Simulation summary

Task: estimate the r²SCAN+rVV10 result for the (001) surface of Cs₂In₇Sb in P-4m2, #115.
Answer: E_surf 0.55 J m⁻²

Q: What does DFT-r2SCAN give for the (110) surface of PbSnO₄ in I-4, #82 (remark: perhaps lowered by a distortion)?
A: The E_surf is 0.31 J m⁻².

Task: estimate the DFT-r2SCAN result for the (411) surface of Fe₇Al in Im-3m, #229.
Answer: E_surf 2.56 J m⁻²

Q: What does DFT-r2SCAN give for the (100) surface of chalcopyrite ZnGeAs₂?
A: The E_surf is 0.80 J m⁻².

Q: What does r²SCAN+rVV10 give for the (001) surface of Cu₂MgGeTe₄ in I-42m, #121?
A: The E_surf is 0.45 J m⁻².

Q: What does DFT-r2SCAN give for the (111) surface of SbP₃O₉ in Cc, #9?
A: The E_surf is 0.60 J m⁻².

Q: What does DFT-r2SCAN give for the (10-12) surface of ScHf in P-6m2, #187?
A: The E_surf is 1.66 J m⁻².

Task: estimate the DFT-r2SCAN result for the (130) surface of BaYCuSe₃ in Cmcm, #63.
Answer: E_surf 0.44 J m⁻²

Q: What does DFT-r2SCAN give for the (10-3) surface of LiZn₃Ga in P2₁/m, #11 (remark: perhaps lowered by a distortion)?
A: The E_surf is 0.73 J m⁻².

Q: What does DFT-r2SCAN give for the (021) surface of Rb3AlO3 in C2/m?
A: The E_surf is 0.43 J m⁻².

Task: estimate the DFT-r2SCAN result for the (011) surface of Ho2Ni2Al in Immm (no spin).
Answer: E_surf 1.41 J m⁻²

Task: estimate the r²SCAN+rVV10 result for the (13-1) surface of RbCuBr₂ in C2/c, #15.
Answer: E_surf 0.26 J m⁻²

Task: estimate the DFT-r2SCAN result for the (311) surface of Na₆MgCl₈ in Fm-3m, #225.
Answer: E_surf 0.37 J m⁻²

Q: What does DFT-r2SCAN give for the (321) surface of Tb₅Tl₃ in I4/mcm, #140?
A: The E_surf is 1.09 J m⁻².

Task: estimate the DFT-r2SCAN result for the (211) surface of Zr₄CuAl in I422, #97.
Answer: E_surf 1.78 J m⁻²

Task: estimate the DFT-r2SCAN result for the (221) surface of FeBe₃ in Pm-3m, #221.
Answer: E_surf 2.87 J m⁻²

Q: What does r²SCAN+rVV10 give for the (112) surface of BiOS in I4/mmm, #139?
A: The E_surf is 0.65 J m⁻².

Q: What does DFT-r2SCAN give for the (10-14) surface of Ba₄TiSn₃Si₁₂O₃₆ in P312, #149 (remark: may be polar)?
A: The E_surf is 1.37 J m⁻².

Task: estimate the DFT-r2SCAN result for the (100) surface of pyrochlore Y₂Ti₂O₇ in Fd-3m, #227.
Answer: E_surf 1.76 J m⁻²

Q: What does DFT-r2SCAN give for the (331) surface of Mg3HgTe4 in P-43m?
A: The E_surf is 0.40 J m⁻².

Q: What does r²SCAN+rVV10 give for the (100) surface of Hg₂Cd₂ZnSe₅ in I-4m2, #119?
A: The E_surf is 0.41 J m⁻².

Task: estimate the r²SCAN+rVV10 result for the (210) surface of BaRhPb in Pnma, #62.
Answer: E_surf 0.78 J m⁻²

Q: What does r²SCAN+rVV10 give for the (110) surface of K2PdBi2 in Cmcm?
A: The E_surf is 0.30 J m⁻².

Q: What does DFT (LDA) give for the (012) surface of Mo₅Cr₁₁ in Pm, #6 (nonmagnetic calculation)?
A: The E_surf is 3.60 J m⁻².